Simulation summary

PdPtS2 (No. 160) by rev-vdW-DF2 → theoretical band gap 0.0 eV
Heusler MnCo2Ga by DFT-PBEsol → B0 219 GPa